FeCs₂BrF₆ [I4/mmm, no. 139], under uniaxial strain of +1.2% in the [110] direction by LDA+U -> magnetization M 0.50 μB/atom